Computed values

Fe-Ga compound FeGa (#166), Zn<sub>Ga</sub> (site 3 of 3), 1/13 substitution
functional: PBEsol
length of lattice vector a: 12.23 angstrom
unit-cell parameter c: 7.580 angstrom
⟨d⟩ from the doped site to its 13 NNs: 2.714 angstrom
per-atom volume change ΔV/V<sub>0</sub>: -0.178 %

YAlO3 (Pmc21)
functional: PBEsol
remark: doubtful
m<sub>e</sub>*: 0.88 m0